Computed values

Task: estimate the r2SCAN result for N₂OSi₂ (C2/c).
Answer: effective hole mass mh* along the direction of largest mass 7.07 mₑ, separation ΔE between the top valence band and the next lower band at the hole band edge 0.42 eV, minimum energy separation to the next conduction band for states near the CBM 1.15 eV and minimum splitting between the top two valence bands near the VBM 0.23 eV